Simulation summary

- Mg7CrMo16O32 (space group I222): r²SCAN+U (remark: the magnetic order is undecided) net spin moment 0.00 Bohr magnetons per atom
- Tl3InS2 (space group P31m): r²SCAN+rVV10 net spin moment 0.00 Bohr magnetons per atom
- orthorhombic KAg$_2$In$_3$ (space group Cmcm): DFT (r2SCAN) net spin moment 0.00 Bohr magnetons per atom
- trigonal SrCu$_3$As$_2$ (space group P$\bar{3}$m1): r²SCAN+rVV10 net spin moment 0.00 Bohr magnetons per atom